With LDA on r2SCAN+rVV10 geometries, we obtain for a freestanding (100)-oriented tetragonal HfO2 (P42/nmc) thin film with a thickness of 12 cation layers (indices in the a, b, c = 3.6, 3.6, 5.2 Å setting, adsorbate-free) (remark: not checked against measurements) an energy of the parent bulk crystal relative to the bulk monoclinic (P21/c) phase of 114.6 meV per cation.
With r2SCAN+rVV10, we obtain for a polar o-phase (Pca21) Hf0.5Zr0.5O2 (101) film with 16 layers of metal ions and vacuum on both sides (P ∥ c, alternating Hf/Zr planes, unpassivated) (remark: not checked against measurements) an energy of the parent bulk crystal relative to the bulk monoclinic (P21/c) phase of 38.7 meV per cation.
Calculations on a vacuum-separated ZrO2 (110) slab containing 4 cation planes and constructed from the nonpolar orthorhombic structure (space group Pbcn) (hkl in the 5.0 × 5.6 × 5.2 Å cell setting, 3 H2O/39 Å² adsorbed on each face) with r2SCAN+rVV10 (remark: not checked against measurements) yield an energy of the parent bulk crystal relative to the bulk monoclinic (P21/c) phase of 142.5 meV per cation.